First-principles data

When trigonal Ru2Ni (space group P-3m1, no. 164) is calculated with DFT (PBEsol), the density of states within about 0.2 eV of the Fermi level is 1.392 states/eV per atom, the mean Fermi velocity is 3.640 10⁵ m/s, the shear modulus (Hill average) is 144.3 GPa, the Young's modulus (Hill average) is 371.2 GPa, the elastic constant C11 is 525.5 GPa and the elastic constant C12 is 219.6 GPa.
When MgCdO2 (space group Pmmn) (on the lattice of MgZnO2) is calculated with HSE06+BSE, the refractive index at 589 nm with excitons is 2.049.
We ran hybrid DFT (HSE06) on hexagonal Mo2P3 (space group P-6m2, no. 187) and found that its density of states within about 0.2 eV of the Fermi level is 0.155 states/eV per atom.
We ran DFT (r2SCAN) on rhombohedral Ba2PtCu (space group R3m, no. 160) and found that its density of states within about 0.2 eV of the Fermi level is 0.849 states/eV per atom, its mean Fermi velocity is 3.451 10⁵ m/s, its Drude plasma energy (mean over directions) is 3.289 eV, its Drude plasma energy (in the basal plane) is 3.390 eV, its Drude plasma energy (along c) is 3.077 eV and its resistivity times mean free path, ρλ (mean over directions) is 18.90 10⁻¹⁶ Ω m².
We ran DFT (r2SCAN) on trigonal AlB2N3 (space group P3m1, no. 156) (at 1.5 GPa) and found that its calculated band gap is 3.7 eV.
We ran HSE06+D3 on rhombohedral CSbO3 (space group R-3m, no. 166) and found that its calculated band gap is 2.7 eV.
When rhombohedral Al2B3N5 (space group R3m, no. 160) is calculated with DFT-LDA, the volume is 8 Å³/atom.
When BaCa3Ge8 (space group R32) (-1.5% uniaxial strain along [0001]) is calculated with DFT (PBEsol) (remark: without LO-TO splitting), the top optical phonon is 251 cm-1.
When hexagonal TaRu2 (space group P-6m2, no. 187) is calculated with DFT (PBEsol), the lowest optical phonon at the zone centre (negative if imaginary) is 21.35 cm⁻¹, the resistivity from phonons at 300 K (in the basal plane) is 25.11 μΩ cm, the resistivity from phonons at 300 K (along c) is 66.28 μΩ cm, the electron-phonon coupling constant λ is 0.940 and the electrons' mean free path at 300 K is 3.026 nm.
When cubic YAu2Al (space group Fm-3m, no. 225) is calculated with DFT (PBEsol) (remark: without LO-TO splitting), the top optical phonon is 198 cm-1.
We ran hybrid DFT (HSE06) on tetragonal TiAgCu (space group I4mm, no. 107) (on the lattice of ZrAgCu) and found that its net moment is 0.3 μB/atom.
When trigonal Sn3SSe5 (space group P3m1, no. 156) (on the lattice of Pt3SSe5) is calculated with optPBE-vdW, the density of states within about 0.2 eV of the Fermi level is 0.117 states/eV per atom.
We ran DFT (PBEsol) on tetragonal BaPb3O4 (space group I4mm, no. 107) (-0.75% uniaxial strain along [100]) and found that its volume is 21 Å³/atom.
We ran DFT (r2SCAN) on orthorhombic SrPtSn3 (space group Fmm2, no. 42) and found that its density of states within about 0.4 eV of the Fermi level is 0.317 states/eV per atom and its highest zone-centre vibration of the computed cell is 192.1 cm⁻¹.
When trigonal ordered Ba0.5Ca0.5AgAs (space group P-3m1, no. 164) (-2% biaxial strain in the (11-20) plane) is calculated with BEEF-vdW (remark: without LO-TO splitting), the top optical phonon is 192 cm-1.
We ran DFT (PBEsol) on tetragonal HfS (space group I4_1md, no. 109) (-1% biaxial strain in the (001) plane) and found that its lowest optical phonon at the zone centre (negative if imaginary) is 128.8 cm⁻¹.
When monoclinic Sb4AsPS4 (space group Cm, no. 8) is calculated with rVV10, the bulk modulus is 34 GPa.
When tetragonal ordered NaBa0.5Sr0.5Sb (space group P-4m2, no. 115) is calculated with hybrid DFT (HSE06), the volume is 39 Å³/atom.
We ran hybrid DFT (HSE06) on monoclinic Be3ZnSeTe3 (space group Pm, no. 6) (+2% biaxial strain in the (100) plane, other dimensions held) and found that its mean distance to the nearest neighbour is 2.403 Å, its shortest distance from Se to its first shell of neighbours is 2.303 Å and its longest distance from Se to its first shell of neighbours is 2.492 Å.
We ran DFT (r2SCAN) on orthorhombic ordered NbAs0.25P0.75 (space group Pmm2, no. 25) (-3% biaxial strain in the (001) plane) and found that its lowest optical phonon at the zone centre (negative if imaginary) is 82.52 cm⁻¹.
We ran hybrid DFT (HSE06) on tetragonal ScCoFeGe2 (space group I-4m2, no. 119) (-1.5% biaxial strain in the (001) plane) and found that its lowest optical phonon at the zone centre (negative if imaginary) is 138.0 cm⁻¹.
We ran DFT (PBEsol) on orthorhombic Mo3B4 (space group Immm, no. 71) and found that its elastic Debye temperature is 752.9 K.
When Cs2Mg2AsSb (space group P4mm) is calculated with DFT (PBEsol), the lowest optical phonon at the zone centre (negative if imaginary) is 53.07 cm⁻¹.
We ran PET-MAD-S 1.6 (machine-learned potential) on rhombohedral ordered InP0.125As0.375Sb0.5 (space group R3m, no. 160) and found that its elastic constant C44 is 20.60 GPa, its Poisson's ratio (Hill average) is 0.298, its Vickers hardness (empirical estimate) is 3.464 GPa, its longitudinal speed of sound in a polycrystal is 3.801 km/s, its transverse speed of sound in a polycrystal is 2.038 km/s and its elastic Debye temperature is 215.2 K.